| compound | system | method | remark | result |
|---|---|---|---|---|
| Lu-doped wurtzite GaN with Lu on 16.7% of cation sites | (0001) film at 0% biaxial strain, one quasi-random Ga40Lu8N48 cell | DFT (LDA) | the same calculation in HSE06 missed its lab check | theoretical band gap (counting any defect levels) 2.2 eV |
| Ca-substituted polar orthorhombic Hf0.5Zr0.5O2 with Ca on 3.12% of cation sites, having compensating vacancies on 1.56% and uncompensated vacancies on 1.56% of its O sites | stress-free, one quasi-random Zr16Hf15CaO62 cell, uniform polarization reversal through the tetragonal structure | HSE06 on r2SCAN+rVV10 geometries | - | theoretical band gap (at the transition state) 2.3 eV |
| layered hexagonal AlN co-doped with 16.7 cat% Mg and 16.7 cat% Zr, held flat | stress-free, one quasi-random Al32Mg8Zr8N48 cell | HSE06 on r2SCAN+rVV10 geometries | this method missed its lab check | theoretical band gap (counting any defect levels) 1.9 eV |
| h-BN-like AlN with 16.7% Sc substitution on the cation sublattice, layers constrained to be planar | clamped to the wurtzite phase's (0001) plane at +1% biaxial strain, one quasi-random Al40Sc8N48 cell | DFT-PBEsol | the same calculation in HSE06 missed its lab check | theoretical band gap (counting any defect levels) 1.9 eV |
| monoclinic P21/c Hf0.5Zr0.5O2 doped with 3.12% Ge on the cation sites | stress-free, one quasi-random Zr16Hf15GeO64 cell | DFT-HSE06 | not checked against measurements | theoretical band gap (counting any defect levels) 5.3 eV |
| tetragonal (P42/nmc) ZrO2 with Y on 3.12% of the cation sites and Nb on 3.12% of the cation sites | stress-free, one quasi-random Zr30YNbO64 cell | r2SCAN+rVV10 | not checked against measurements | theoretical band gap (counting any defect levels) 3.9 eV |
| tetragonal (P42/nmc) HfO2 with In on 3.12% of the cation sites and Ta on 3.12% of the cation sites | stress-free, one quasi-random Hf30InTaO64 cell | HSE06 on r2SCAN+rVV10 geometries | not checked against measurements | theoretical band gap (counting any defect levels) 5.7 eV |
| 0°-aligned PtS2-on-GaS heterobilayer in the AbbA CaB registry | sites lettered from the bottom, anions in capitals, strained to a common lattice | HSE06 on r2SCAN+rVV10 geometries | not checked against measurements | theoretical band gap 2.2 eV |